First-principles data

With r2SCAN+rVV10, we obtain for the ligand transfer F* + NbCl5 → Cl* + NbFCl4, which hands Cl to a top La atom (originally bonded to 9 F) on LaF3(0001) (1.33 nm² cell) a product-state length of the new Cl-La bond of 3.10 angstrom.